DFT results

Ba2YCu5S6 (C2/m)
functional: r2SCAN
elastic constant (C11): 83.7 GPa
elastic constant (C12): 39.9 GPa
elastic constant (C13): 39.8 GPa
elastic constant (C22): 134 GPa
elastic constant (C23): 35.7 GPa
elastic constant (C33): 124 GPa

As2 Bi2 Hf3 Zr1 (P3m1, trigonal)
functional: r2SCAN
elastic constant (C11): 161 GPa
elastic constant (C12): 76.5 GPa
elastic constant (C13): 88.2 GPa
elastic constant (C33): 179 GPa
elastic constant (C44): 100 GPa
elastic constant (C14): 1.0 GPa

Al3 Au1 Nb2 (P63/mmc, hexagonal)
functional: r2SCAN
elastic constant (C11): 303 GPa
elastic constant (C12): 83.7 GPa
elastic constant (C13): 97.1 GPa
elastic constant (C33): 338 GPa
elastic constant (C44): 99.1 GPa

Au3Sb2F18 (P21/c)
functional: r2SCAN+rVV10
elastic constant (C46): -2.4 GPa